HSE06 hybrid DFT predicts that NaSbSe2 (space group R-3m) has a calculated band-gap energy of 1.1 eV. In experiments on NaSbSe2 (Fm-3m), the band gap is 1.3 eV (298 K, approximate).